With r²SCAN+rVV10, we obtain for polar orthorhombic Hf0.5Zr0.5O2 (space group 29) with a cation-site Sn fraction of 6.25% ((111) film at +2% biaxial strain, one quasi-random Hf15Zr15Sn2O64 cell) a volume per cation site of 34.33 Å³, a mean polar displacement of the anions from their fluorite sites of 0.248 Å and a mean in-plane stress (positive if tensile) of 5.9 GPa.

With r²SCAN+rVV10, we obtain for the polar Pca2₁ phase of Hf0.5Zr0.5O2 with 3.12 cat.% Be and compensating vacancies on 1.56% of O sites ((111) film at +2% biaxial strain, one quasi-random Zr16Hf15BeO63 cell, uniform polarization reversal with the polar and spacer layers swapping roles) (remark: another path to the same state is lower) a volume per cation site (at the transition state) of 35.47 Å³ and a theoretical band gap (at the transition state) of 4.41 eV.

With r²SCAN+rVV10, we obtain for cubic zinc-blende Zn0.67Mg0.33O with Al substituted on 8.33% of the cation sites and 4.17% of the cation sites left vacant for charge compensation (stress-free, one quasi-random Zn26Mg16Al4O48 cell) a volume per cation site of 23.11 Å³.